DFT results

Crystal  System  Functional  Remark  Mean absolute C_Q(⁷¹Ga) (all sites) [MHz]  Average absolute nuclear quadrupole coupling constant (C_Q) of ⁷¹Ga for the 25 sites with 4-fold oxygen coordination [MHz]  Average absolute nuclear quadrupole coupling constant (C_Q) of ⁷¹Ga for the 11 sites with 5-fold oxygen coordination [MHz]
amorphous indium gallium oxide with an atomic In:Ga ratio of 1:1  36 Ga atoms, sample 7, generated by quenching, no defect introduced  r²SCAN  such values missed their lab check; a learned potential made the glass  17.1  16.6  18.2